DFT results

At the r2SCAN+D3(BJ) level, the point defect $\mathrm{Se_{Ru}}$ in B20 RuGe (1/16 substitution) shows a net spin magnetisation per cell of 2 Bohr magnetons and a maximum site-projected spin moment of 0.275 Bohr magnetons. According to mBEEF, the (010) surface plane of monoclinic K$_2$HSBr (P2$_1$/m) (7.2 Å thick) has a computed bandgap of 3.5 eV. At the PBEsol level, rhombohedral CoRh$_3$As$_4$S$_4$ (R3) shows a ΔH$_f$ of -0.7 eV atom⁻¹. According to r2SCAN+D3(BJ), the point defect $\mathrm{V_{Mo}}^{0}$ (site 1 of 2) in orthorhombic TaNbMo$_2$S$_8$ (Pmm2) (supercell size: 24 atoms) has a density of states within about 0.4 eV of the Fermi energy of 0.646 states/eV per atom. According to PBEsol, hexagonal YTiPt (P$\bar{6}$2m) has a density of states within about 0.4 eV of the Fermi energy of 1.071 states/eV per atom. At the PBEsol level, the point defect $\mathrm{Ag_{Ti}}$ in orthorhombic lanthanum titanium trioxide (1/8 substitution) shows a substitution energy E$_{sub}$ of 4.7 eV. According to PBEsol, the (110) surface plane of tetragonal HfZr$_2$NbN$_4$ (P4/mmm) (6.7 Å thick) has a computed bandgap of 0.0 eV. According to r2SCAN, the point defect $\mathrm{V_{Cd}}^{0}$ (site 5 of 6) in monoclinic Cd$_6$SSe$_4$Te (Cm) (36-atom supercell, referenced to the pure elements) has a formation energy E$_f$ of 3.6 eV. At the OFR2 level, rhombohedral ScInTe$_2$ (R3m) (remark: doubtful: the average over energy may be far from the value at the Fermi level itself, and can even change the other way) shows a density of states within about 0.4 eV of the Fermi energy of 0.235 states/eV per atom. At the PET-OMAD-S (machine-learned potential) level, Nb2CuSi2 (Immm) shows an average volume per atom of 14 Å^3/atom. According to HSE06, the point defect $\mathrm{P_{S}}$ in orthorhombic Pd$_3$S (Cmcm) (with 6.25% phosphorus) has a density of states within about 0.4 eV of the Fermi energy of 0.315 states/eV per atom. According to HSE12s, the (110) surface of SrAg2Al2 (P4/nmm) (8.8 Å film) has a density of states within about 0.2 eV of the Fermi energy of 0.456 states/eV per atom. According to optB88-vdW, the (11$\bar{2}$0) surface plane of rhombohedral Pd$_2$Te$_3$ (R$\bar{3}$m) (4.0 Å thick) (remark: doubtful: it includes the strain energy of another functional's geometry) has a surface energy σ of 0.6 J/m². At the LDA level, tetragonal Mg$_5$Si$_3$ (I4/mcm) shows a density of states within about 0.4 eV of the Fermi energy of 0.329 states/eV per atom. At the HSE06 level, the (110) surface of LaYAg2 (Fm-3m) (5.2 Å film) shows a workfunction of 3.0 eV. According to HSE06, the (100) surface plane of tetragonal Cs$_2$AuH$_5$ (I4mm) (6.2 Å thick) has a computed bandgap of 2.6 eV. At the vdW-DF-cx level, a film, in (0001) orientation, of Nb$_4$W$_3$ (~13 Å thick ({111} of the parent cubic lattice)) shows a workfunction of 4.3 eV. At the r2SCAN50 level, MgCd4BeS3Te3 (Cm) shows a median ħω of optical transitions of 8.411 eV. At the HSEsol level, tetragonal Co$_3$Pt (I4/mmm) shows a density of states within about 0.2 eV of the Fermi energy of 0.368 states/eV per atom, a degree of spin polarisation around E$_F$ of -49.80 % and a maximum site-projected spin moment of 2.180 Bohr magnetons. According to LDA, the (110) surface plane of monoclinic NbRh (P2$_1$/m) (9.5 Å thick) has a density of states within about 0.2 eV of the Fermi energy of 0.971 states/eV per atom. According to PBEsol, the (110) surface of Mg3ZrPt2 (Pmc21) (7.4 Å film) has a density of states within about 0.2 eV of the Fermi energy of 0.639 states/eV per atom. According to HSE06, the (101) surface plane of tetragonal GdFe$_2$B$_2$ (I4/mmm) (13.4 Å thick) has a computed bandgap of 0.0 eV. According to PBEsol, tetragonal PtPd$_5$Ag$_4$ (P4/mmm) has an average volume per atom of 15 Å^3/atom. At the PET-OMat-S (machine-learned potential) level, the (100) surface plane of orthorhombic Pd$_3$In$_2$As (Cmc2$_1$) (5.8 Å thick) (remark: doubtful: the cells may differ in a second way, such as a distortion that only some of them made, so their differences needn't come from the stated change) shows a surface energy σ of 0.8 J/m². According to HSE06, InGa5AlSb7 (Cm) has a computed widest gap in the density of states around E$_F$ of 0.606 eV and a computed ε(lowest unoccupied) − ε(highest occupied) of 0.606 eV. According to PBEsol, the (010) surface plane of orthorhombic TiMo$_3$ (Immm) (6.6 Å thick) has a workfunction of 4.8 eV. According to PBEsol, Ba4AsBr5 (Immm, No. 71) has a θ$_D$ from elastic constants of 158.1 K. At the rev-vdW-DF2 level, Fe substituting for Pt (site 2 of 2) in HfSnPt2Se8 (P2/m) (1 in 4) (remark: doubtful: the moment doesn't fit the electron count, so bands are partly filled on this k-mesh) shows a net spin magnetisation per cell of 1.793 Bohr magnetons and a maximum site-projected spin moment of 1.723 Bohr magnetons. At the HSE06 level, the (010) surface plane of monoclinic IrRhAl$_4$ (C2/m) (3.6 Å thick) (remark: doubtful: it includes the strain energy of another functional's geometry) shows a surface energy σ of 1.9 J/m². According to rVV10, a free-standing 2D crystal of monoclinic Ti$_2$VSe$_6$ (C2/m) (2 layers thick) has a workfunction of 5.5 eV. According to PET-MAD-S 1.6 (machine-learned potential), the (11$\bar{2}$0) surface plane of rhombohedral MgHg$_3$S$_3$Se (R3m) (8.3 Å thick) has a surface energy σ of 0.3 J/m². At the BEEF-vdW level, the (100) surface plane of tetragonal HfPtPd$_2$ (I4/mmm) (9.9 Å thick) shows a density of states within about 0.2 eV of the Fermi energy of 0.381 states/eV per atom.